- reaction Ru(hfac)2(CO)2* + O* → Ru(CF3C(O)CC(CF3)O)(hfac)(CO)2* + OH* on Ru(0001), hfac: hexafluoroacetylacetonate: harmonic transition-state theory on optB88-vdW//rev-vdW-DF2 (remark: the same calculation in rev-vdW-DF2 missed its lab check on barriers) log10 of the forward rate constant in s⁻¹ (200 °C, per site at unit coverages) -10.8, log10 of the forward rate constant in s⁻¹ (300 °C, per site at unit coverages) -6.5, log10 of the forward rate constant in s⁻¹ (400 °C, per site at unit coverages) -3.4, log10 of the backward rate constant in s⁻¹ (300 °C, per site at unit coverages) -9.2
- Zr + Tl system (two neutral atoms in free space), zero of energy at infinitely separated atoms, lowest electronic state obtained: scalar-relativistic r2SCAN (remark: not checked against measurements) interaction energy (0.8 Å apart) 725.0 eV, interaction energy (0.9 Å apart) 443.8 eV, interaction energy (1 Å apart) 279.4 eV
- bare (100) face of TiN, reaction [C4H3S]* + Ru(tmm)(CO)3 → [C4H3S]Ru(tmm)(CO)2* + CO (Ru(tmm)(CO)3 = tricarbonyl(trimethylenemethane)ruthenium) at a full inhibitor layer of thiophene (bound by thiophene → C4H3S* + ½ H2; 3.9 per nm²), less one molecule per cell,, 1.78 nm² supercell: r2SCAN+rVV10 (remark: not checked against measurements; other bonds change too) reaction energy (from the separated reactants to the adsorbed products) 0.04 eV, reaction energy (from the separated reactants to the separated products) 0.49 eV
- O adatom on amorphous SiO2 with 4.1 OH/nm², areal density of adsorbates: 0.69 nm⁻²: r2SCAN+rVV10 (remark: distant slab atoms move, so it may depend on the cell's size; one small patch, and a learned potential made the glass; the surface is metastable, as it has a lower form; a bond of the surface opens) shortest bond from adsorbate O to surface Si 1.68 Å, shortest bond from adsorbate O to surface O 1.47 Å
- reaction 2 Ir(EtCp)(cod)(g) + 9 Al(N(CH3)2)3(g) → Ir2Al9(s) + 27 CH3NCH2(g) + 15 C2H4(g) + 9/2 H2(g), cod: 1,5-cyclooctadiene: ωB97M(2) with measured sublimation enthalpies and rev-vdW-DF2's formation energy of the solid (remark: the same calculation in ωB97M-V missed its lab check) reaction enthalpy at 298 K 39.11 eV
- amorphous In-Zn oxide (In:Zn = 1:3), Zn atom (bonded to 4 O; 2.90 Å from the defect) at interstitial H (charge +1; as a hydroxyl; nearest metals Zn at 2.4 Å, Zn at 2.4 Å, Zn at 2.5 Å, Zn at 2.9 Å and Zn at 2.9 Å): r2SCAN (remark: such values missed their lab check; a learned potential made the glass) quadrupole coupling C_Q of ⁶⁷Zn 32.8 MHz, field-gradient asymmetry η 0.22
- α-GeTe (R3m), Ru on Ge's site: HSE06 (remark: this method missed its lab check) highest stable charge 0.00 e
- gaseous ReCl4, name: rhenium tetrachloride: r2SCAN-D4//ωB97X-D3(BJ) (remark: not checked against measurements) vertical ionization energy 8.45 eV, adiabatic ionization energy 7.94 eV, vertical electron affinity 2.27 eV, adiabatic electron affinity 3.27 eV, anion vertical detachment energy 4.01 eV